| Crystal | Symmetry | Case | Method | Result |
|---|---|---|---|---|
| ScInO3 | R3c | -4.5% biaxial strain in the (0001) plane, other dimensions held | optB88-vdW | theoretical smallest valence-to-conduction band gap at the same k-point 3.251 eV |
| Pd3PtGeSi3 | Pm | - | PBE | average of the 10 shortest interatomic distances from the Pd site 2.710 Å |
| InAlP2 | P-4m2 | -1% biaxial strain in the (001) plane | PBEsol | (001) out-of-plane strain 1.093 % |
| Ge3Si3N8 | Cc | +4.5% shear strain between [010] and [001] | HSE06+D3(BJ) | theoretical smallest valence-to-conduction band gap at the same k-point 4.957 eV |